Relaxed structures from a DFT study of these cases:
- atomic P on the Mo(111) surface; 1.9 P atoms/nm²
- subsurface interstitial P under the Mo(111) surface; 1.9 P atoms/nm²
- inward diffusion of P at the Mo(111) surface; 1.9 P atoms/nm²
- outward diffusion of P at the Mo(111) surface; 1.9 P atoms/nm²
- the transition state for diffusion of P into the Mo(111) surface; 1.9 P atoms/nm²

They can include metastable forms, forms that only their symmetry keeps from distorting, and reference structures, such as a clean host or a free molecule. Many lattices were held, and may come from another functional. Learned potentials proposed many of the starting structures, and made any amorphous part.

A slab (36 Mo and 1 P atoms), relaxed in rev-vdW-DF2 with the first 9 atoms held:
37
Lattice="7.7127 0 0 -3.8564 6.6794 0 0 0 23.5" pbc="T T F"
Mo 2.571 0 5.5
Mo -1.286 2.227 5.5
Mo 2.571 4.453 5.5
Mo 5.142 0 6.409
Mo 1.286 2.227 6.409
Mo -2.571 4.453 6.409
Mo 0 0 7.318
Mo 3.856 2.227 7.318
Mo 0 4.453 7.318
Mo 2.571 0 8.074
Mo -1.285 2.226 8.074
Mo 2.571 4.453 8.072
Mo 5.139 0.005 9.057
Mo 1.282 2.221 9.057
Mo -2.565 4.453 9.057
Mo 0.002 0.003 9.96
Mo 3.858 2.224 9.96
Mo -0.003 4.453 9.96
Mo 2.571 4.453 10.846
Mo 2.571 0 10.899
Mo -1.286 2.226 10.899
Mo 5.14 0.003 11.813
Mo 1.283 2.223 11.813
Mo -2.567 4.453 11.813
Mo 0.016 0.028 12.726
Mo 3.872 2.199 12.726
Mo -0.032 4.453 12.726
Mo 2.571 4.453 13.493
Mo 2.571 0 13.699
Mo -1.285 2.226 13.699
Mo 1.304 2.259 14.486
Mo 5.103 4.452 14.486
Mo 1.304 6.646 14.486
Mo 3.844 2.248 15.207
Mo 0.024 4.453 15.207
Mo 3.842 6.655 15.208
P 2.567 4.45 15.955

A slab (36 Mo and 1 P atoms), relaxed in rev-vdW-DF2 with the first 9 atoms held:
37
Lattice="7.7127 0 0 -3.8564 6.6794 0 0 0 23.5" pbc="T T F"
Mo 2.571 0 5.5
Mo -1.286 2.227 5.5
Mo 2.571 4.453 5.5
Mo 5.142 0 6.409
Mo 1.286 2.227 6.409
Mo -2.571 4.453 6.409
Mo 0 0 7.318
Mo 3.856 2.227 7.318
Mo 0 4.453 7.318
Mo 2.571 0 8.069
Mo -1.285 2.227 8.082
Mo 2.571 4.453 8.082
Mo 5.141 0 9.052
Mo 1.286 2.226 9.052
Mo -2.57 4.454 9.052
Mo 7.694 0.001 9.972
Mo 3.866 2.243 9.972
Mo 0.01 4.437 9.972
Mo 2.571 0 10.81
Mo -1.285 2.227 10.892
Mo 2.571 4.454 10.892
Mo 5.152 0 11.805
Mo 1.28 2.235 11.805
Mo 5.138 4.447 11.805
Mo 7.697 0 12.756
Mo 3.866 2.243 12.752
Mo 0.008 4.44 12.756
P 2.579 0.015 13.168
Mo -1.284 2.227 13.674
Mo 2.57 4.455 13.674
Mo 5.117 0.003 14.434
Mo 1.3 2.206 14.433
Mo -2.559 4.473 14.433
Mo 7.578 0 15.271
Mo 3.922 2.34 15.268
Mo 0.068 4.336 15.271
Mo -1.288 6.675 15.468

A slab (36 Mo and 1 P atoms), relaxed in rev-vdW-DF2 with the first 9 atoms held:
37
Lattice="7.7127 0 0 -3.8564 6.6794 0 0 0 23.5" pbc="T T F"
Mo 2.571 0 5.5
Mo -1.286 2.227 5.5
Mo 2.571 4.453 5.5
Mo 5.142 0 6.409
Mo 1.286 2.227 6.409
Mo -2.571 4.453 6.409
Mo 0 0 7.318
Mo 3.856 2.227 7.318
Mo 0 4.453 7.318
Mo 2.571 0.001 8.081
Mo -1.283 2.23 8.082
Mo 2.572 4.454 8.081
Mo 1.293 2.227 9.055
Mo -2.574 4.46 9.055
Mo 1.28 6.67 9.059
Mo 0.002 0 9.954
Mo 3.856 2.228 9.954
Mo 0.004 4.459 9.965
Mo 6.426 2.224 10.841
Mo 2.567 4.454 10.908
Mo -1.282 6.677 10.909
Mo 1.291 2.229 11.796
Mo -2.571 4.459 11.796
Mo 1.285 6.677 11.827
Mo 0.023 0.002 12.681
Mo 3.847 2.248 12.681
Mo -0.017 4.423 12.695
Mo 6.392 2.164 13.534
Mo 2.657 0.002 13.692
Mo 2.53 4.528 13.692
Mo 1.304 2.216 14.455
Mo 5.124 4.463 14.455
P 1.254 6.622 14.466
Mo 0.037 0.041 15.181
Mo 3.875 2.279 15.18
Mo -0.057 4.354 15.185
Mo 6.353 2.096 15.93

A slab (36 Mo and 1 P atoms), relaxed in rev-vdW-DF2 with the first 9 atoms held:
37
Lattice="7.7127 0 0 -3.8564 6.6794 0 0 0 23.5" pbc="T T F"
Mo 2.571 0 5.5
Mo -1.286 2.227 5.5
Mo 2.571 4.453 5.5
Mo 5.142 0 6.409
Mo 1.286 2.227 6.409
Mo -2.571 4.453 6.409
Mo 0 0 7.318
Mo 3.856 2.227 7.318
Mo 0 4.453 7.318
Mo 6.426 2.224 8.086
Mo 2.569 4.451 8.079
Mo -1.286 6.677 8.079
Mo 5.145 0.006 9.065
Mo 1.298 2.213 9.065
Mo 5.124 4.457 9.065
Mo 3.85 2.223 9.963
Mo -0.004 4.446 9.951
Mo 3.857 6.672 9.963
Mo -1.286 2.226 10.853
Mo 2.554 4.453 10.919
Mo -1.277 6.665 10.919
Mo 5.144 0.004 11.796
Mo 1.296 2.222 11.786
Mo 5.133 4.46 11.786
P 0 4.453 12.525
Mo 0.004 0.008 12.708
Mo 3.861 2.234 12.708
Mo -1.262 2.266 13.539
Mo 2.544 4.468 13.686
Mo -1.259 6.663 13.686
Mo 1.351 2.164 14.436
Mo 5.055 4.479 14.436
Mo 5.191 0.085 14.461
Mo 0.007 4.465 14.922
Mo -0.011 0.063 15.241
Mo 3.916 2.248 15.241
Mo -1.221 2.338 15.962

A slab (36 Mo and 1 P atoms), relaxed in rev-vdW-DF2 with the first 9 atoms held:
37
Lattice="7.7127 0 0 -3.8564 6.6794 0 0 0 23.5" pbc="T T F"
Mo 2.571 0 5.5
Mo -1.286 2.227 5.5
Mo 2.571 4.453 5.5
Mo 5.142 0 6.409
Mo 1.286 2.227 6.409
Mo -2.571 4.453 6.409
Mo 0 0 7.318
Mo 3.856 2.227 7.318
Mo 0 4.453 7.318
Mo -1.284 2.227 8.079
Mo 2.57 4.453 8.079
Mo -1.285 6.678 8.088
Mo 5.148 0.004 9.062
Mo 1.279 2.238 9.058
Mo 5.135 4.449 9.062
Mo 7.702 0 9.964
Mo 3.861 2.235 9.964
Mo 0 4.452 9.96
Mo 2.563 0.014 10.838
Mo 6.422 2.227 10.916
Mo 2.573 4.458 10.916
Mo 5.144 0.011 11.811
Mo 1.289 2.22 11.803
Mo 5.131 4.457 11.811
Mo 7.701 0.012 12.743
Mo 3.851 2.242 12.743
Mo 0.003 4.447 12.654
Mo -1.281 6.671 13.502
Mo -1.287 2.252 13.684
Mo 2.55 4.466 13.684
Mo 1.283 2.231 14.509
Mo -2.537 4.443 14.48
Mo 1.276 6.645 14.481
Mo 0.098 0.005 15.242
Mo 3.804 2.143 15.243
P 0.088 4.302 15.179
Mo -1.163 6.468 15.893

A slab (36 Mo and 1 P atoms), relaxed in rev-vdW-DF2 with the first 9 atoms held:
37
Lattice="7.7127 0 0 -3.8564 6.6794 0 0 0 23.5" pbc="T T F"
Mo 2.571 0 5.5
Mo -1.286 2.227 5.5
Mo 2.571 4.453 5.5
Mo 5.142 0 6.409
Mo 1.286 2.227 6.409
Mo -2.571 4.453 6.409
Mo 0 0 7.318
Mo 3.856 2.227 7.318
Mo 0 4.453 7.318
Mo 2.558 0.024 8.036
Mo 6.415 2.24 8.086
Mo 2.565 4.47 8.086
Mo 1.324 2.159 8.956
Mo 5.191 0.042 9.092
Mo 5.082 4.431 9.091
Mo -0.18 4.765 9.812
Mo 3.886 2.158 10.094
Mo -3.81 6.619 10.092
P 0.761 3.145 10.948
Mo 6.399 2.092 11.03
Mo 2.705 4.416 11.029
Mo -1.262 6.64 11.066
Mo -2.496 4.352 11.998
Mo 1.336 6.567 11.998
Mo 1.517 1.82 12.503
Mo 4.026 2.083 12.972
Mo 0.096 4.286 12.983
Mo 3.895 6.459 12.974
Mo -1.129 2.035 13.978
Mo 2.654 4.221 13.98
Mo -1.168 6.47 14.066
Mo 5.243 4.266 14.673
Mo 1.393 6.498 14.672
Mo 1.402 2.019 14.938
Mo 4.074 2.046 15.443
Mo 0.073 4.322 15.435
Mo 3.897 6.393 15.444

A slab (36 Mo and 1 P atoms), relaxed in rev-vdW-DF2 with the first 9 atoms held:
37
Lattice="7.7127 0 0 -3.8564 6.6794 0 0 0 23.5" pbc="T T F"
Mo 2.571 0 5.5
Mo -1.286 2.227 5.5
Mo 2.571 4.453 5.5
Mo 5.142 0 6.409
Mo 1.286 2.227 6.409
Mo -2.571 4.453 6.409
Mo 0 0 7.318
Mo 3.856 2.227 7.318
Mo 0 4.453 7.318
Mo 6.409 2.226 8.097
Mo 2.58 4.468 8.103
Mo -1.276 6.663 8.095
Mo 1.286 2.228 8.935
Mo 5.139 4.452 9.073
Mo 1.287 6.676 9.073
Mo 3.899 2.228 9.999
Mo -0.019 4.49 10.001
Mo 3.834 6.641 9.996
Mo 2.564 0.015 10.914
Mo -1.261 2.229 10.92
Mo 2.548 4.415 10.952
P 1.269 2.17 11.279
Mo 5.157 0.004 11.862
Mo 5.133 4.466 11.861
Mo 0.028 0.049 12.745
Mo 3.855 2.224 12.714
Mo -0.007 4.46 12.714
Mo 1.305 2.282 13.634
Mo 6.281 2.261 13.793
Mo 2.644 4.59 13.833
Mo -1.191 6.577 13.788
Mo 5.196 0.003 14.551
Mo 5.107 4.504 14.551
Mo 0.089 0.155 15.21
Mo 3.801 2.193 15.21
Mo -0.011 4.401 15.211
Mo 1.463 2.559 15.997

A slab (36 Mo and 1 P atoms), relaxed in rev-vdW-DF2 with the first 9 atoms held:
37
Lattice="7.7127 0 0 -3.8564 6.6794 0 0 0 23.5" pbc="T T F"
Mo 2.571 0 5.5
Mo -1.286 2.227 5.5
Mo 2.571 4.453 5.5
Mo 5.142 0 6.409
Mo 1.286 2.227 6.409
Mo -2.571 4.453 6.409
Mo 0 0 7.318
Mo 3.856 2.227 7.318
Mo 0 4.453 7.318
Mo 6.409 2.225 8.101
Mo 2.581 4.468 8.1
Mo -1.275 6.662 8.095
Mo 1.285 2.227 8.93
Mo 5.142 4.45 9.076
Mo 1.288 6.678 9.076
Mo 3.902 2.226 10
Mo -0.021 4.489 10.002
Mo 3.834 6.64 10
Mo 2.565 0.011 10.915
Mo -1.246 2.227 10.943
Mo 2.551 4.42 10.941
P 1.313 2.182 11.265
Mo 5.149 0.01 11.864
Mo 5.13 4.451 11.864
Mo 0.015 0.017 12.737
Mo 3.832 2.222 12.738
Mo -0.006 4.465 12.716
Mo 1.26 2.267 13.615
Mo 6.275 2.246 13.828
Mo 2.629 4.595 13.826
Mo -1.222 6.566 13.791
Mo 5.166 0.035 14.558
Mo 5.1 4.446 14.558
Mo 0.104 0.091 15.224
Mo 3.72 2.183 15.224
Mo 0.009 4.441 15.211
Mo 1.181 2.379 15.989
